Calculated properties

| crystal | symmetry | system | theory | distance between the Al-As neighbours that the load stretches most (at 33% tensile strain) [Å] |
|---|---|---|---|---|
| Al1 As1 | F-43m, cubic | under uniaxial strain perpendicular to (110), in-plane lattice parameters fixed | r2SCAN | 3.010 |